Computed values

## hexagonal NbMoBe₄C₄ [P6₃/mmc]
r²SCAN results
K_0: 264 GPa

## orthorhombic YPS [Pnma]
r2SCAN+rVV10 results
K_0: 89 GPa